ωB97M-V//ωB97X-D3(BJ) run on gaseous CHCl3, name: trichloromethane finished: Cl 3p component of the MO hosting the attached electron after dissociation of the anion = 78 %, C 2p component of the MO hosting the attached electron after dissociation of the anion = 19 %, ⟨r²⟩^(1/2) of the extra electron's orbital in the dissociated anion = 2.1 Å